monoclinic WO3 (P2_1/c) / r2SCAN meta-GGA / density: 7.18 g/cm³ / energy above competing phases: -48 meV/atom / cohesive energy: 6.44 eV/atom [lab value: density = 7.16 g/cm³ (specific gravity), cohesive energy = 6.3217 eV per atom (enthalpy of atomisation at 298.15 K)]